First-principles data

According to r2SCAN meta-GGA, CoPtCu2 in I4/mmm has a lattice parameter a of 3.647 Å, a unit cell dimension c of 7.592 Å, a crystal density of 12.53 g cm⁻³, a ⟨d_NN⟩ of 2.579 Å and a separation of the closest pair of atoms of 2.579 Å.
At the r2SCAN meta-GGA level, orthorhombic AuCu₂I₂Br₂ in Cmm2 shows a lattice parameter a of 8.111 Å, a b of 8.295 Å, a unit cell dimension c of 6.122 Å, a crystal density of 5.947 g cm⁻³, a ⟨d_NN⟩ of 2.511 Å and an average distance d_avg from Au to the 4 nearest atoms of 2.696 Å.